Computed values

anisotropic Eliashberg theory in PBEsol predicts that ScAl₂Ge (#139) has a T_c obtained by solving the anisotropic Eliashberg equations of 0.0 K.